{"formula": "CaCuSb(0001) surface", "sg": "#194", "xc": "DFT (r2SCAN)", "E_surf [J/m^2]": 0.91}
{"formula": "PtY₂(112) surface", "sg": "#62", "xc": "DFT (r2SCAN)", "E_surf [J/m^2]": 1.17}
{"formula": "CsPO2F2", "sg": "Pnma", "case": "(001) surface", "xc": "DFT (r2SCAN)", "E_surf [J/m^2]": 0.12}
{"formula": "InLaO(113) surface", "sg": "#129", "xc": "DFT (r2SCAN)", "E_surf [J/m^2]": 0.64}
{"formula": "antimony pentachloride (SbCl₅)", "sg": "#194", "case": "(11-23) surface plane", "xc": "r²SCAN+rVV10", "E_surf [J/m^2]": 0.10}
{"formula": "InMg₂Sn₃(110) surface", "sg": "#65", "xc": "DFT (r2SCAN)", "remark": "perhaps lowered by a distortion", "E_surf [J/m^2]": 0.47}
{"formula": "C₂GaV₅(010) surface", "sg": "#71", "xc": "r²SCAN+rVV10", "E_surf [J/m^2]": 3.07}
{"formula": "cadmium polonide (CdPo)", "sg": "#216", "case": "(110) surface plane", "xc": "r²SCAN+rVV10", "E_surf [J/m^2]": 0.31}
{"formula": "MgPd5Te", "sg": "P4/mmm", "case": "(113) surface", "xc": "DFT (r2SCAN)", "E_surf [J/m^2]": 1.19}
{"formula": "Cu₂ErIn(111) surface", "sg": "#225", "xc": "DFT-PBEsol", "E_surf [J/m^2]": 1.51}
{"formula": "Rb3Tl3Bi2", "sg": "Cmcm", "case": "(110) surface", "xc": "DFT (r2SCAN)", "E_surf [J/m^2]": 0.20}
{"formula": "Ag₂CuTaTe₄(100) surface", "sg": "#111", "xc": "r²SCAN+rVV10", "remark": "may be polar", "E_surf [J/m^2]": 0.53}
{"formula": "In₈NiY₂(113) surface", "sg": "#123", "case": "no spin", "xc": "DFT (r2SCAN)", "E_surf [J/m^2]": 0.70}
{"formula": "sodium ozonide (NaO₃)", "sg": "#44", "case": "(100) surface plane", "xc": "DFT (r2SCAN)", "E_surf [J/m^2]": 0.27}
{"formula": "Ac3SnSe2", "sg": "P-3m1", "case": "(01-11) surface", "xc": "r²SCAN+rVV10", "E_surf [J/m^2]": 0.89}
{"formula": "La3Sb2O", "sg": "Pnma", "case": "(111) surface", "xc": "r²SCAN+rVV10", "E_surf [J/m^2]": 0.93}
{"formula": "HgOTm(001) surface", "sg": "#129", "xc": "DFT (r2SCAN)", "E_surf [J/m^2]": 0.71}
{"formula": "Cu2ZnSiSe3S", "sg": "Cm", "case": "(111) surface", "xc": "r²SCAN+rVV10", "E_surf [J/m^2]": 0.64}
{"formula": "V2GaN", "sg": "P63/mmc", "case": "(10-12) surface", "xc": "DFT (r2SCAN)", "E_surf [J/m^2]": 1.81}
{"formula": "CaN₃Nb₂(10-10) surface", "sg": "#193", "xc": "DFT (r2SCAN)", "E_surf [J/m^2]": 1.81}
{"formula": "Sc₅Te₃(10-10) surface", "sg": "#193", "xc": "r²SCAN+rVV10", "E_surf [J/m^2]": 0.81}
{"formula": "Bi₂TeY₃(001) surface", "sg": "#139", "xc": "DFT (r2SCAN)", "E_surf [J/m^2]": 0.53}
{"formula": "As₄O₁₂Sn(100) surface", "sg": "#60", "xc": "DFT (r2SCAN)", "E_surf [J/m^2]": 0.50}
{"formula": "AsSbSnZn(31-1) surface", "sg": "#9", "xc": "r²SCAN+rVV10", "E_surf [J/m^2]": 0.70}